Ca2Cu3AgSn4 intermetallic [P-4m2] by DFT (r2SCAN) → average Bader charge of Ca 1.43 e, average Bader charge of Cu -0.43 e, average Bader charge of Ag -0.52 e, average Bader charge of Sn -0.26 e
Y2PtZn5 [Cmcm] by DFT (r2SCAN) → real part ε_1 of the complex permittivity for 633 nm light -16, ε″(633 nm) 14